Q: What does PET-OMat-S (machine-learned potential) give for trigonal strontium magnesium sulfide (Sr$_{2}$MgS$_{3}$) (P$\bar{3}$m1)?
A: The lowest optical-branch frequency at the BZ center (negative for an imaginary mode) is 84.44 cm-1, the Tr(κ$_{L}$)/3 at 300 K is 2.251 W/m-K, the phonon thermal conductivity perpendicular to the c-axis at 300 K is 2.111 W/m-K, the lattice thermal conductivity κ$_{L}$ along c at 300 K is 2.530 W/m-K and the isotopically pure lattice thermal conductivity κ$_{pure}$ at 300 K, averaged over x, y and z is 2.260 W/m-K.

Q: What does HSE03 give for tetragonal intermetallic VAu$_{4}$ (I4/mmm)?
A: The lowest optical-branch frequency at the BZ center (negative for an imaginary mode) is 45.19 cm-1.

Task: estimate the HSE06+D3 result for HP1-SiS$_{2}$ (P2$_{1}$/c) (under 4 GPa).
Answer: lowest optical-branch frequency at the BZ center (negative for an imaginary mode) 94.13 cm-1

Q: What does GGA-PBEsol give for Cu2Ga2SO3 (Cm) (on the lattice of Cu2In2SO3)?
A: The lowest optical-branch frequency at the BZ center (negative for an imaginary mode) is -78.56 cm-1.